Simulation summary

According to r2SCAN meta-GGA, Ti2AlB2 (P-6m2, no. 187) has a rise of pressure for each kelvin at fixed volume and 300 K by r2SCAN of 3.12 MPa/K.

At the r2SCAN meta-GGA level, Na2AgP (Cmcm, no. 63) shows a rise of pressure for each kelvin at fixed volume and 300 K by r2SCAN of 2.72 MPa/K.

According to r2SCAN meta-GGA, AlB2-type titanium diboride (P6/mmm, no. 191) has a rise of pressure for each kelvin at fixed volume and 300 K by r2SCAN of 3.75 MPa/K.

According to r2SCAN meta-GGA, Ni3InN (Pm-3m) has a rise of pressure for each kelvin at fixed volume and 300 K by r2SCAN of 6.66 MPa/K.

According to r2SCAN meta-GGA, Mg3Pd2AuH3 (P-3m1) has a rise of pressure for each kelvin at fixed volume and 300 K by r2SCAN of 5.77 MPa/K.

At the r2SCAN meta-GGA level, zircon thorium orthogermanate shows a rise of pressure for each kelvin at fixed volume and 300 K by r2SCAN of 1.18 MPa/K.

According to r2SCAN meta-GGA, YSiB (P-6m2) has a rise of pressure for each kelvin at fixed volume and 300 K by r2SCAN of 3.19 MPa/K.

At the r2SCAN meta-GGA level, Na2LiBr3 (P-3m1, no. 164) shows a rise of pressure for each kelvin at fixed volume and 300 K by r2SCAN of 3.26 MPa/K and an adiabatic warming under pressure at 300 K by r2SCAN of 25.1 K/GPa.

At the r2SCAN+rVV10 level, Cs4BeP2 (R-3m, no. 166) shows a rise of pressure for each kelvin at fixed volume and 300 K by r2SCAN of 1.27 MPa/K and an adiabatic warming under pressure at 300 K by r2SCAN with dispersion forces of 24.1 K/GPa.

At the r2SCAN meta-GGA level, matlockite-type strontium fluoride chloride (P4/nmm, no. 129) shows a rise of pressure for each kelvin at fixed volume and 300 K by r2SCAN of 3.35 MPa/K.

According to r2SCAN+rVV10, K2HgSiSe4 (I-42m, no. 121) has a rise of pressure for each kelvin at fixed volume and 300 K by r2SCAN of 1.96 MPa/K and an adiabatic warming under pressure at 300 K by r2SCAN with dispersion forces of 15.2 K/GPa.